ZnInGaO4 (indium gallium zinc oxide) (R3m), H incorporated on the O sublattice, at the 3a Wyckoff position with 1 Ga + 3 Zn neighbours, average distance 1.98 Å
functional: HSE06 hybrid DFT
nearest-neighbour H–Zn distance, charge state +1: 1.91 Å
off-center displacement of H (charge state +1): 0.37 Å